Calculated properties

| Crystal | Space group | System | Theory | Remark | Result |
|---|---|---|---|---|---|
| Ba$_2$PtAuAl$_4$ | - | (010)-oriented film, about 8 Å thick, orientation given in the ordered crystal's axes, with tin in place of the outermost aluminum | DFT-PBEsol | doubtful | average DOS within approximately ±0.2 eV of the Fermi level 0.444 states/eV per atom |
| Ti$_2$ZnAl | P4/mmm, No. 123 | (110) surface, t$_{film}$ = 3.9 Å | DFT-PBEsol | - | average DOS within approximately ±0.2 eV of the Fermi level 1.812 states/eV per atom |
| ScCr$_2$Te$_4$ | C2/m, No. 12 | - | DFT-r2SCAN | - | average DOS within approximately ±0.2 eV of the Fermi level 0.382 states/eV per atom; spin polarisation of the electronic states near the Fermi level 99.09 %; largest single-site spin moment (m$_{max}$) 3.587 Bohr magnetons |
| Ta$_8$Rh | - | (110)-oriented film, approximately 14 Å thick, with Nb on the outermost Ta sites | DFT-HSE06 | - | average DOS within approximately ±0.2 eV of the Fermi level 0.744 states/eV per atom |
| LaGa$_2$Ge$_2$ | P$\bar{3}$m1, No. 164 | (11$\bar{2}$0) surface, t$_{film}$ = 6.6 Å | DFT (LDA) | - | average DOS within approximately ±0.2 eV of the Fermi level 0.305 states/eV per atom |
| MoNi$_8$ | I4/mmm, No. 139 | (100) surface, t$_{film}$ = 14.9 Å | DFT-HSE06 | doubtful: the cells may be in different spin or electronic states, so their differences needn't come from the stated change | average DOS within approximately ±0.2 eV of the Fermi level 0.644 states/eV per atom |
| IrB | - | (100) film, about 8 Å thick | HSE03 | doubtful | average DOS within approximately ±0.2 eV of the Fermi level 0.388 states/eV per atom |
| CoPt2Cu2 | R3m | (11-20) surface, 8.0 Å film | DFT-r2SCAN | - | average DOS within approximately ±0.2 eV of the Fermi level 0.642 states/eV per atom; spin polarisation of the electronic states near the Fermi level -45.03 %; largest single-site spin moment (m$_{max}$) 2.173 Bohr magnetons |
| La$_4$RuZn$_2$ | C2/m, No. 12 | - | HSEsol | - | average DOS within approximately ±0.2 eV of the Fermi level 0.668 states/eV per atom |
| YbNi$_4$As$_2$ | P4$_2$/mnm, No. 136 | (001) surface, t$_{film}$ = 3.7 Å | DFT-HSE06 | - | average DOS within approximately ±0.2 eV of the Fermi level 0.617 states/eV per atom |
| SrPdAl$_3$ | - | (100)-oriented film, approximately 13 Å thick, with Ga on the outermost Al sites | DFT-PBEsol | doubtful | average DOS within approximately ±0.2 eV of the Fermi level 0.510 states/eV per atom |
| Sc$_8$Ta | I4/mmm, No. 139 | (001) surface, t$_{film}$ = 9.0 Å | DFT-HSE06 | - | average DOS within approximately ±0.2 eV of the Fermi level 0.922 states/eV per atom |
| Sr$_2$Ag | I4/mcm, No. 140 | (101) surface, t$_{film}$ = 15.8 Å | DFT (LDA) | doubtful | average DOS within approximately ±0.2 eV of the Fermi level 0.767 states/eV per atom |
| InGa$_2$Sn | P4/nmm, No. 129 | (100) surface, t$_{film}$ = 4.9 Å | DFT-HSE06 | doubtful | average DOS within approximately ±0.2 eV of the Fermi level 0.470 states/eV per atom |
| IrPtNi$_2$Al$_4$ | I4mm, No. 107 | (100) surface, t$_{film}$ = 4.1 Å | DFT-HSE06 | - | average DOS within approximately ±0.2 eV of the Fermi level 0.421 states/eV per atom |
| Pt$_2$NiCu$_3$ | C2/m, No. 12 | (100) surface, t$_{film}$ = 11.7 Å | DFT-PBEsol | - | average DOS within approximately ±0.2 eV of the Fermi level 0.741 states/eV per atom |
| MnCo3 | R-3m | (0001) surface, 15.8 Å film | DFT-PBEsol | doubtful | average DOS within approximately ±0.2 eV of the Fermi level 1.440 states/eV per atom; spin polarisation of the electronic states near the Fermi level 32.11 % |
| Hf$_2$TiN$_2$ | C2/m, No. 12 | (001) surface, t$_{film}$ = 22.5 Å | DFT-r2SCAN | - | average DOS within approximately ±0.2 eV of the Fermi level 0.460 states/eV per atom |
| Pd4Au4Ag | - | (100) film, about 8 Å thick (on the ordered crystal's own axes), with Cu for the outermost Au | DFT (LDA) | - | average DOS within approximately ±0.2 eV of the Fermi level 0.898 states/eV per atom |
| NiCuTe | P4/nmm, No. 129 | (001) surface, t$_{film}$ = 17.3 Å | SCAN+rVV10 | - | average DOS within approximately ±0.2 eV of the Fermi level 0.526 states/eV per atom |
| LaCoPdP$_2$ | P4/nmm, No. 129 | (110) surface, t$_{film}$ = 6.2 Å | DFT (LDA) | - | average DOS within approximately ±0.2 eV of the Fermi level 0.746 states/eV per atom |
| SrIrNiZn | - | (11$\bar{2}$0)-oriented film, approximately 8 Å thick, with Ru on the outermost Ir sites | DFT-PBEsol | - | average DOS within approximately ±0.2 eV of the Fermi level 0.875 states/eV per atom; spin polarisation of the electronic states near the Fermi level -22.59 %; largest single-site spin moment (m$_{max}$) 0.438 Bohr magnetons |
| CaMgLa$_2$ | P4/mmm, No. 123 | (110) surface, t$_{film}$ = 8.5 Å | DFT-HSE06 | - | average DOS within approximately ±0.2 eV of the Fermi level 0.628 states/eV per atom |
| BaSrAl$_2$ | Cmcm, No. 63 | (110) surface, t$_{film}$ = 13.1 Å | DFT-PBEsol | - | average DOS within approximately ±0.2 eV of the Fermi level 0.999 states/eV per atom |
| Hf$_3$Rh$_2$PdGaAl$_2$ | Amm2, No. 38 | (010) surface, t$_{film}$ = 18.6 Å | DFT-PBEsol | - | average DOS within approximately ±0.2 eV of the Fermi level 0.643 states/eV per atom |
| NiZnAl4 | I41/amd | (110) surface, 6.1 Å film | DFT-PBEsol | - | average DOS within approximately ±0.2 eV of the Fermi level 0.457 states/eV per atom |
| Zr3Ir2RhAl3 | P-62m | (10-10) surface, 6.1 Å film | DFT-HSE06 | - | average DOS within approximately ±0.2 eV of the Fermi level 0.530 states/eV per atom |
| AgAl6 | I4/mmm | (001) surface, 13.7 Å film | DFT-HSE06 | - | average DOS within approximately ±0.2 eV of the Fermi level 0.433 states/eV per atom |
| Pt2PdB | Cmcm | (110) surface, 9.7 Å film | vdW-DF2 | - | average DOS within approximately ±0.2 eV of the Fermi level 0.570 states/eV per atom |
| HfTaGe | I4/mmm, No. 139 | (001) surface, t$_{film}$ = 14.6 Å | DFT-HSE06 | - | average DOS within approximately ±0.2 eV of the Fermi level 0.335 states/eV per atom |
| LaAu$_2$ | Imma, No. 74 | (110) surface, t$_{film}$ = 7.8 Å | DFT-HSE06 | - | average DOS within approximately ±0.2 eV of the Fermi level 0.582 states/eV per atom |
| Ta$_2$RuFe$_3$ | P6$_3$/mmc, No. 194 | (10$\bar{1}$0) surface, t$_{film}$ = 4.1 Å | DFT-PBEsol | - | average DOS within approximately ±0.2 eV of the Fermi level 1.273 states/eV per atom; spin polarisation of the electronic states near the Fermi level -29.51 %; largest single-site spin moment (m$_{max}$) 2.381 Bohr magnetons |